DFT results

Task: estimate the r²SCAN result for Na2ZnSi2O6 in Fdd2.
Answer: elastic tensor component C44 45.0 GPa, elastic tensor component C55 54.8 GPa and elastic tensor component C66 44.4 GPa